Crystal  Symmetry  System  Theory  E_form [eV atom⁻¹]  observed
SrRh2P4  I4/mmm  -  r²SCAN  -0.9  -
hexagonal Na₃K₃Ge₄O  P6₃mc  -  r²SCAN  -0.5  -
NaLi2Sc5W10Mo2  P4mm  -  r²SCAN  0.1  -
LiMgSn2Ta3WO16  Cmm2  -  r²SCAN  -2.6  -
La4Nd2O9  P-3m1  -  r²SCAN  -3.7  -
orthorhombic SnPb₃Al₂Zr₈MgN₄  Pmn2₁  -  r²SCAN  -1.0  -
Mg3N2  Pbcn  no spin  r²SCAN  -0.8  Mg3N2 (α, Ia-3): formation enthalpy = -461.1 kJ/mol, or -0.95575 eV/atom (298 K)
ThPd5  P6/mmm  -  r²SCAN  -0.6  -